At the HSE06 level, the (110) surface of Sc3BC3 (P4/mmm) (9.3 Å film) (remark: doubtful: it includes the strain energy of another functional's geometry) shows a surface energy γ of 1.2 J/m^2.
At the r2SCAN level, the (001) facet of In4CuAg2 (C2/m) (film thickness 10.5 Å) shows a surface energy γ of 0.7 J/m^2.
According to TM, the (001) facet of CoCrP (Pnma) (film thickness 13.1 Å) (remark: doubtful: it includes the strain energy of another functional's geometry) has a surface energy γ of 2.7 J/m^2.
At the PET-OMat-S (machine-learned potential) level, the (110) facet of ZnRu2W (Fm-3m) (film thickness 8.6 Å) shows a surface energy γ of 2.4 J/m^2.